Simulation summary

Calculations on tetragonal ordered In<sub>0.5</sub>Al<sub>0.5</sub>Sb in P-4m2, tetragonal (at 1 GPa) with M06-SX yield a theoretical minimum direct band gap of 1.472 eV.